According to harmonic transition-state theory on rev-vdW-DF2, the reaction HI* + F* → HF* + I* on Mo(110) (remark: this method missed its lab check on barriers) has a log10 of the forward rate constant in s⁻¹ at 200 °C, per site at unit coverages of 12.3, a log10 of the forward rate constant in s⁻¹ at 300 °C, per site at unit coverages of 12.4, a log10 of the forward rate constant in s⁻¹ at 400 °C, per site at unit coverages of 12.4 and a log10(k_rev/s⁻¹) at 300 °C, per site at unit coverages of 5.3.
At the transition-state theory on optB88-vdW//r2SCAN+rVV10 level, the reaction [C2H3O2]* + Mo(CO)6 → [C2H3O2]Mo(CO)5* + CO at a full inhibitor layer of acetic acid (bound by AcOH + OH* → C2H3O2* + H2O; 3.4 per nm²), less one molecule per cell, on amorphous SiO2 with 4.1 OH per nm² (1.45 nm² cell, gas at 10 Pa) (remark: not checked against measurements; one patch of a glass that a learned potential made; the slab has a lower form; with estimated vibrations) shows a log10 of the net rate per site in s⁻¹ at 150 °C, ignoring competing reactions of -7.8, a log10 of the net rate per site in s⁻¹ at 250 °C, ignoring competing reactions of -6.1 and a log10 of the net rate per site in s⁻¹ at 350 °C, ignoring competing reactions of -5.0.
At the HSE06 on r2SCAN+rVV10 geometries level, Gd,Ta co-doped antipolar orthorhombic Pbca HfO2 with 6.25% Gd and 6.25% Ta on the cation sites (stress-free, one quasi-random Hf28Gd2Ta2O64 cell) (remark: not checked against measurements) shows an energy above the polar orthorhombic phase (Pca2_1) of -12.8 meV per formula unit.
At the GGA-PBEsol level, the Σ21 (4-21)[11-2] symmetric tilt grain boundary in fcc Au (remark: the same calculation in r2SCAN missed its lab check) shows a GB energy of 0.516 J m-2.
According to r2SCAN+rVV10, XeF2 adsorbed on amorphous InGaZnO4 with 6.9 OH per nm² (coverage 0.86 per nm², intact) (remark: one small patch, and a learned potential made the glass; the surface is metastable, as it has a lower form; at best metastable, as a reacted form is lower in r2SCAN+rVV10) has an adsorbate net charge from Bader analysis of -0.02 e and an adsorption-induced change in vacuum level, ΔE_vac of 0.01 eV.
At the RPBE-D3//r2SCAN+rVV10 level, SiF4 adsorbed on the clean m-HfO2(-111) surface (coverage 0.76 per nm², reacted: split into SiF3 (on Hf and O) and F (on Hf), 1 Si-F bond opened) (remark: not checked against measurements; other products may be lower) shows a reactive chemisorption energy, gas-phase reference (negative = exothermic) of -1.68 eV.
According to DD-PBE0 on HSE06 geometries, interstitial W in alpha-Al2O3 (R-3c) (charge +1, spin 1/2, about Ci symmetry, nucleus: W with 6 O at 2.13 to 2.15 Å and 2 Al at 2.28 Å, part of the defect and with the most spin) (remark: transition-metal guests' couplings missed their lab check; the orbital term is left out, and may be large; the isotropic part lacks core polarization) has a ¹⁸³W anisotropic HFCC (A∥ − A_iso)/2 of 21.6 MHz.
According to ωB97M-V//ωB97X-D3(BJ), the gas-phase dissociation TeEtCl⁻ → TeCl⁻ + C2H5 (remark: not checked against measurements) has an energy change on dissociation at 0 K of 1.35 eV.
According to r²SCAN, tetragonal (P42/nmc) ZrO2 doped with 6.25 at.% Ti (cation basis) (clamped to the polar phase's (111) plane at 0% biaxial strain, in its own lowest orientation, one quasi-random Zr30Ti2O64 cell) (remark: not checked against measurements; the tetragonal cell is distorted, and is tetragonal only on average) has a tr(ε∞)/3 of 5.11.
According to HSE, a Si dangling bond (backed by three Si, a model of the Pb1 centre) with B in place of the Si near the interface of Si4O5N2 on (001) silicon (1.1 Å into the Si from interface 2) (remark: one site in one model; this method missed its lab check) has an a_iso (11B, atom with the most spin, q = -1) of 48.0 MHz.
At the PBEsol on r2SCAN+rVV10 geometries level, the 8-formula-unit CaTiO3 perovskite supercell with 7 Zr substituted for Ti (one quasi-random cell, stress-free, space group P-1, pseudocubic axes a ≤ b ≤ c) (remark: this method missed its lab check) shows a high-frequency dielectric constant along a of 4.80, a high-frequency dielectric constant along b of 4.87 and an ε∞ (E ∥ c) of 4.89.
At the r²SCAN level, Nb_Al in Al2Cu (I4/mcm) shows a relaxation volume in a 192-site supercell of 2.1 Å³, a shortest defect–Al distance of 2.64 Å and a displacement of the Nb defect atom from its site center of 0.64 Å.
According to r2SCAN-D4//ωB97X-D3(BJ), the gas-phase electron-impact dissociative ionization WCl4(NH2) + e⁻ → Cl⁺ + WCl3(NH2) + 2e⁻ (remark: not checked against measurements) has a thermochemical threshold Eth(0 K) of 16.58 eV.
According to ωB97M-V//ωB97X-D3(BJ), the gas-phase dissociation AlCl(NHtBu) → AlCl + NHtBu (remark: not checked against measurements) has a D_0 of 2.03 eV.
At the PBEsol ΔSCF on r2SCAN+rVV10 geometries level, a C atom (bonded to 3 H and C; one of 6 alike) of gaseous 1,4-di-tert-butyl-1,4-diazabutadiene (tBu-dad) (isolated molecule) shows a C 1s BE (vs. E_vac, one-point calibration to experiment) of 290.23 eV and a C 1s core-level shift with respect to C bound to 4 H atoms in gaseous CH4 of -0.60 eV.
According to r2SCAN+rVV10, adsorbed Si2H6 on clean Pnma NiSi(010), with b the shortest cell edge (coverage 0.89 per nm², intact) (remark: the thin slab distorts; the surface is metastable, as it has a lower form; at best metastable, as a reacted form is lower in r2SCAN+rVV10) has a slab deformation energy of 0.80 eV, an adsorbate deformation energy of 2.48 eV, an interaction term of the adsorption energy, with adsorbate and surface in their deformed geometries of -5.18 eV and a non-local van der Waals contribution to the adsorption energy of -0.39 eV.
According to r2SCAN+rVV10 with HSE06 band edges, interstitial N in monoclinic As2Se3 (P21/c) (remark: a further charge may be stable; a lower state may be missing) has a highest stable charge state of 0.00 e and a lowest thermodynamically stable charge state of -1 e.
According to scalar-relativistic r2SCAN, a two-atom system of uncharged H and Ta in free space (lowest electronic state found, head-on collision, by centre-of-mass energy) (remark: not checked against measurements; lacks spin-orbit coupling, which matters here) has a distance of closest approach r0 at E = 1 eV of 1.214 Å, a distance of closest approach r0 at E = 3 eV of 1.134 Å, a distance of closest approach r0 at E = 10 eV of 0.969 Å, a distance of closest approach r0 at E = 30 eV of 0.764 Å and a distance of closest approach r0 at E = 100 eV of 0.542 Å.
At the transition-state theory on RPBE//r2SCAN+rVV10 level, the reaction SiH3CH3(g) → SiH3* + CH3* (dissociative adsorption; the two halves go to the two atoms of one dimer) at whichever two nearby dimer atoms give the lowest path (bare Si and bare Si) on clean Si(001)-2x1 (2.36 nm² cell) (remark: r2SCAN+rVV10 missed its lab check on barriers) shows a common logarithm of the barrier-crossing frequency per free site, in s⁻¹, from the gas at 1 Torr and 400 °C of -9.3, a common logarithm of the barrier-crossing frequency per free site, in s⁻¹, from the gas at 1 Torr and 600 °C of -6.7, a common logarithm of the barrier-crossing frequency per free site, in s⁻¹, from the gas at 1 Torr and 800 °C of -5.1 and a common logarithm of the barrier-crossing frequency per free site, in s⁻¹, from the gas at 1 Torr and 1000 °C of -4.0.
According to CCSD(T)//ωB97X-D3(BJ), the gas-phase dissociative electron attachment e⁻ + SnH2(tBu) → SnH2 + tBu⁻ (remark: not checked against measurements) has a thermochemical threshold Eth(0 K) of 1.41 eV.
According to r²SCAN, an O atom (bonded to 2 In and 1 Ga; 3.58 Å from the defect) at an O vacancy holding one H (charge +1; as H on metal; the missing O was bonded to 2 In and 1 Ga; nearest metals In at 2.1 Å, In at 2.1 Å, Ga at 2.8 Å, Zn at 3.7 Å and Ga at 3.9 Å) in amorphous In-Ga-Zn oxide (In:Ga:Zn = 2:1:1) (remark: not checked against measurements; a learned potential made the glass; includes a lasting rearrangement of the glass; without the cell's charged background, about 0.2 eV higher per unit of positive charge; with the core hole its sign may differ) has an initial-state oxygen 1s core-electron binding energy minus its mean value in the film without defects of -0.09 eV and an initial-state oxygen 1s core-electron binding energy minus that of the same atom without the defect of 0.02 eV.
According to PBE0-D3(BJ)//ωB97X-D3(BJ), the gas-phase ion-pair formation e⁻ + Au(PMe3) → Au⁻ + PMe3⁺ + e⁻ (remark: not checked against measurements) has a thermochemical threshold Eth(0 K) of 6.97 eV.
According to optB88-vdW//rev-vdW-DF2, the reaction AlH(Me-amd)* → Al(Me-amd)* + H* on Al/Ni-terminated NiAl(110) (Me-amd: N,N'-dimethylacetamidinate) (remark: the same calculation in rev-vdW-DF2 missed its lab check) has an activation energy (Ea) relative to the adsorbed reactant state of 0.16 eV.
At the PBE0-D3(BJ) level, the gas-phase reaction ZrF(OH)3 → ZrF(OH)2 + OH (remark: not checked against measurements) shows a DH_298 (bond dissociation enthalpy) of 511.6 kJ/mol and a molar reaction entropy Δ_rS_m at 298 K and 1 bar of 145 J/(mol K).
According to r2SCAN + Boltzmann transport with electron-phonon scattering, 1T-Te2Ti (P-3m1) (remark: this method missed its lab check; without dispersion, so weakly bound layers or chains may lie too far apart; the lattice has imaginary phonons at 295 K in one or more functionals) has a ρa(295 K), phonon-limited of 74.9 μΩ cm, a c-axis phonon-limited resistivity at 295 K of 498 μΩ cm, an electron-phonon resistivity ρe-ph at 295 K (inverse of the orientationally averaged conductivity) of 105 μΩ cm and a λ_mfp at 295 K, from ρλ/ρe-ph of 3.81 nm.
At the harmonic transition-state theory on optB88-vdW//rev-vdW-DF2 level, the decomposition of surface-bound Si2H6 to surface-bound SiH3SiH2 and H on Rh(111) with 6.0 coadsorbed Cl atoms per nm² (1.01 nm² cell) (remark: the same calculation in rev-vdW-DF2 missed its lab check on clean surfaces' barriers; the saddle has no imaginary mode on a rigid slab; the saddle is mainly another motion than the bond's breaking) shows a log10(sr) at 300 °C, with sr the reactive sticking coefficient without blocking by the layer of -0.2.
According to LDA on r2SCAN+rVV10 geometries, Fe substituting for Ti at the 180° domain wall on (100) in tetragonal PbTiO3 (with a and b clamped to SrTiO3, charge -1, defect at (0.5, 0.5, 0.5) of the non-polar parent's cell, one defect per 65 Å² of wall, wall moving held flat) (remark: not checked against measurements; uncorrected for its images' field, which can attract the wall; may not be converged with the cell's length) has an energy barrier for the DW to step through the point defect, easy direction of motion of 0.288 eV, an energy barrier for the DW to step through the point defect, hard direction of motion of 0.290 eV, a highest overall energy barrier for domain-wall motion past the defect in the easier direction of 0.414 eV and an overall activation energy for the domain wall to cross the defect, harder direction of 0.416 eV.
According to LAK on r2SCAN geometries, an O atom (bonded to 4 Zn; 3.44 Å from the defect) at interstitial H (charge -1; as H on metal; nearest metals Zn at 1.6 Å, Zn at 1.7 Å, Zn at 2.2 Å, Zn at 2.8 Å and Zn at 3.2 Å) in amorphous ternary oxide containing gallium and zinc in a mole ratio of 1 to 5 (remark: such values missed their lab check; a learned potential made the glass; usually not the lowest form at this charge; includes a lasting rearrangement of the glass) has a ¹⁷O quadrupole coupling constant (C_Q) of 1.59 MHz.
At the r²SCAN level, a Zn atom (bonded to 4 O; 3.85 Å from the defect) at interstitial H (charge -1; as H on metal; nearest metals In at 1.9 Å, In at 1.9 Å, Ga at 2.7 Å, Zn at 3.0 Å and Zn at 3.0 Å) in amorphous In-Ga-Zn-O (In:Ga:Zn = 3:1:1) (remark: not checked against measurements; a learned potential made the glass; usually not the lowest form at this charge; includes a lasting rearrangement of the glass; without the cell's charged background, about 0.2 eV higher per unit of positive charge; with the core hole its sign may differ) shows an initial-state zinc 1s core-electron binding energy minus its mean value in the film without defects of 0.46 eV and an initial-state zinc 1s core-electron binding energy minus that of the same atom without the defect of 0.07 eV.
According to LAK on r2SCAN geometries, an O atom (bonded to 2 In and 2 Zn; 3.74 Å from the defect) at an O vacancy holding one H (charge +1; as H on metal; the missing O was bonded to 2 In, 1 Ga and 1 Zn; nearest metals In at 2.1 Å, Zn at 2.2 Å, In at 2.2 Å, Ga at 2.4 Å and In at 3.6 Å) in amorphous In-Ga-Zn-O (In:Ga:Zn = 10:1:1) (remark: such values missed their lab check; a learned potential made the glass) has a ¹⁷O quadrupole coupling constant (C_Q) of 2.71 MHz.
At the RPBE//r2SCAN+rVV10 level, the etch step (*Ge)2(*GeBr)GeBr + Br2(g) → (*Ge)2GeBr2 + *GeBr2 (Br2 breaking the Ge-Ge dimer bond) on Ge(100)-(2×1), with one Br on each dimer atom (1.28 nm² cell) (remark: r2SCAN+rVV10 missed its lab check on barriers; a lower path may exist) shows a barrier height ΔE‡ above the adsorbed pre-reaction complex of 1.12 eV, an energy of the transition state with respect to the infinitely separated reactants of 1.24 eV, a reverse barrier of 0.14 eV and an overall energy barrier (largest rise from any state to a later one) of 1.66 eV.
According to GGA-PBEsol, Nd-doped polar orthorhombic ZrO2 (Pca2₁) with Nd on 12.5% of cation sites and charge-compensating vacancies on 3.12% of O sites (stress-free, one quasi-random Zr28Nd4O62 cell, single domain, axis 1 the long one and 3 along the polarization as counted from fluorite) (remark: not checked against measurements; the polar phase is strongly distorted) has a piezoelectric stress constant e33 of 0.20 C m⁻², a piezoelectric stress constant e31 of 0.35 C m⁻², a piezoelectric stress constant e32 of -0.47 C m⁻², a piezoelectric stress constant e15 of 0.26 C m⁻² and a piezoelectric stress constant e24 of 0.96 C m⁻².